Calculated properties

At the HSE06 + Boltzmann transport with a constant mean free path level, Sc3RhC4 (C2/m) (r2SCAN structure, axes c < a < b) (remark: the same calculation in r2SCAN missed its lab check; so anisotropic that a polycrystal's value can lie far from the mean) shows a 295 K ordinary Hall coeff. (low field, avg. over directions, − for electrons, + for holes) of 11.4 ×10⁻¹⁰ m³/C.
According to r2SCAN + Boltzmann transport with electron-phonon scattering, NiAs-type SnIr (remark: this method missed its lab check on Hall coefficients for a constant mean free path) has an ordinary Hall coefficient R0 at 295 K in a weak field parallel to a (negative for electron-like carriers) of 0.188 ×10⁻¹⁰ m³/C, a weak-field ordinary Hall constant at 295 K for a c-axis field (positive if hole-like) of -0.443 ×10⁻¹⁰ m³/C and a 295 K ordinary Hall coeff. (low field, avg. over directions, − for electrons, + for holes) of -0.022 ×10⁻¹⁰ m³/C.
According to HSE06 + Boltzmann transport with a constant relaxation time, Hf2Ni3Si4 (Cmce) (r2SCAN structure, axes a < c < b) (remark: the same calculation in r2SCAN missed its lab check on Hall coefficients for a constant mean free path; a component's sign depends on the scattering that is assumed; so anisotropic that a polycrystal's value can lie far from the mean) has an ordinary Hall coefficient R0 at 295 K in a weak field parallel to a (negative for electron-like carriers) of 14.8 ×10⁻¹⁰ m³/C, an ordinary Hall coefficient for B ∥ b and ωcτ ≪ 1 at 295 K (RH < 0 for electrons) of 2.67 ×10⁻¹⁰ m³/C, a weak-field ordinary Hall constant at 295 K for a c-axis field (positive if hole-like) of 1.61 ×10⁻¹⁰ m³/C and a 295 K ordinary Hall coeff. (low field, avg. over directions, − for electrons, + for holes) of 6.35 ×10⁻¹⁰ m³/C.
At the r2SCAN + Boltzmann transport with a constant relaxation time level, Ba2N (R-3m) (r2SCAN structure) (remark: this method missed its lab check on Hall coefficients for a constant mean free path; without dispersion, so weakly bound layers or chains may lie too far apart; so anisotropic that a polycrystal's value can lie far from the mean) shows an ordinary Hall coefficient R0 at 295 K in a weak field parallel to a (negative for electron-like carriers) of -11.7 ×10⁻¹⁰ m³/C, a weak-field ordinary Hall constant at 295 K for a c-axis field (positive if hole-like) of -5.86 ×10⁻¹⁰ m³/C and a 295 K ordinary Hall coeff. (low field, avg. over directions, − for electrons, + for holes) of -9.72 ×10⁻¹⁰ m³/C.
According to HSE06 + Boltzmann transport with a constant mean free path, hexagonal Pt5La (P6/mmm) (DFT-r2SCAN optimised crystal structure) (remark: the same calculation in r2SCAN missed its lab check; so anisotropic that a polycrystal's value can lie far from the mean) has an ordinary Hall coefficient R0 at 295 K in a weak field parallel to a (negative for electron-like carriers) of -0.125 ×10⁻¹⁰ m³/C, a weak-field ordinary Hall constant at 295 K for a c-axis field (positive if hole-like) of 2.02 ×10⁻¹⁰ m³/C and a 295 K ordinary Hall coeff. (low field, avg. over directions, − for electrons, + for holes) of 0.589 ×10⁻¹⁰ m³/C.
According to r2SCAN + SOC + Boltzmann transport with a constant mean free path, tetragonal CdPd5As (P4/mmm) (DFT-r2SCAN optimised crystal structure) (remark: the same calculation in r2SCAN missed its lab check; a component's sign depends on the scattering that is assumed) has an ordinary Hall coefficient R0 at 295 K in a weak field parallel to a (negative for electron-like carriers) of 3.74 ×10⁻¹⁰ m³/C, a weak-field ordinary Hall constant at 295 K for a c-axis field (positive if hole-like) of 0.178 ×10⁻¹⁰ m³/C and a 295 K ordinary Hall coeff. (low field, avg. over directions, − for electrons, + for holes) of 2.55 ×10⁻¹⁰ m³/C.
According to r2SCAN + SOC + Boltzmann transport with a constant relaxation time, tetragonal LiGe (I4_1/a) (DFT-r2SCAN optimised crystal structure) (remark: the same calculation in r2SCAN missed its lab check on Hall coefficients for a constant mean free path; its Fermi surface is small, so slight doping could change this greatly; a component's sign depends on the scattering that is assumed) has an ordinary Hall coefficient R0 at 295 K in a weak field parallel to a (negative for electron-like carriers) of -53.6 ×10⁻¹⁰ m³/C, a weak-field ordinary Hall constant at 295 K for a c-axis field (positive if hole-like) of 20.6 ×10⁻¹⁰ m³/C and a 295 K ordinary Hall coeff. (low field, avg. over directions, − for electrons, + for holes) of -28.9 ×10⁻¹⁰ m³/C.
According to RPBE + Boltzmann transport with electron-phonon scattering, rhombohedral GaCu2Ba (R-3m) (remark: the same calculation in r2SCAN missed its lab check on Hall coefficients for a constant mean free path; so anisotropic that a polycrystal's value can lie far from the mean) has an ordinary Hall coefficient R0 at 295 K in a weak field parallel to a (negative for electron-like carriers) of 1.79 ×10⁻¹⁰ m³/C, a weak-field ordinary Hall constant at 295 K for a c-axis field (positive if hole-like) of 0.933 ×10⁻¹⁰ m³/C, a 295 K ordinary Hall coeff. (low field, avg. over directions, − for electrons, + for holes) of 1.51 ×10⁻¹⁰ m³/C and a lattice-scattering-limited Hall mobility at 295 K based on averages over directions of 5.5 cm²/(V s).
According to r2SCAN + SOC + Boltzmann transport with a constant mean free path, trigonal IrGe4 (P3_121) (DFT-r2SCAN optimised crystal structure) (remark: the same calculation in r2SCAN missed its lab check; so anisotropic that a polycrystal's value can lie far from the mean) has an ordinary Hall coefficient R0 at 295 K in a weak field parallel to a (negative for electron-like carriers) of 5.61 ×10⁻¹⁰ m³/C, a weak-field ordinary Hall constant at 295 K for a c-axis field (positive if hole-like) of 46.9 ×10⁻¹⁰ m³/C and a 295 K ordinary Hall coeff. (low field, avg. over directions, − for electrons, + for holes) of 19.4 ×10⁻¹⁰ m³/C.
At the LAK + Boltzmann transport with a constant relaxation time level, delafossite PtCoO2 (DFT-r2SCAN optimised crystal structure) (remark: the same calculation in r2SCAN missed its lab check on Hall coefficients for a constant mean free path; the mean Hall coefficient's sign depends on the scattering that is assumed; may not be converged; so anisotropic that a polycrystal's value can lie far from the mean; numerically unsure, as it hardly conducts in one direction) shows an ordinary Hall coefficient R0 at 295 K in a weak field parallel to a (negative for electron-like carriers) of -2.70 ×10⁻¹⁰ m³/C, a weak-field ordinary Hall constant at 295 K for a c-axis field (positive if hole-like) of -3.25 ×10⁻¹⁰ m³/C and a 295 K ordinary Hall coeff. (low field, avg. over directions, − for electrons, + for holes) of -2.88 ×10⁻¹⁰ m³/C.
At the LAK + Boltzmann transport with a constant mean free path level, cubic Hg3Zr (Pm-3m) (DFT-r2SCAN optimised crystal structure) (remark: the same calculation in r2SCAN missed its lab check; the lattice has imaginary phonons at 295 K in one or more functionals; the mean Hall coefficient's sign depends on the scattering that is assumed) shows a low-field Hall coefficient R0 at T = 295 K of 1.81 ×10⁻¹⁰ m³/C.
At the PBEsol + Boltzmann transport with a constant mean free path level, YIrGe2 (Immm) (r2SCAN structure, axes a < b < c) (remark: the same calculation in r2SCAN missed its lab check; so anisotropic that a polycrystal's value can lie far from the mean) shows an ordinary Hall coefficient R0 at 295 K in a weak field parallel to a (negative for electron-like carriers) of -23.2 ×10⁻¹⁰ m³/C, an ordinary Hall coefficient for B ∥ b and ωcτ ≪ 1 at 295 K (RH < 0 for electrons) of 5.27 ×10⁻¹⁰ m³/C, a weak-field ordinary Hall constant at 295 K for a c-axis field (positive if hole-like) of 3.18 ×10⁻¹⁰ m³/C and a 295 K ordinary Hall coeff. (low field, avg. over directions, − for electrons, + for holes) of -4.92 ×10⁻¹⁰ m³/C.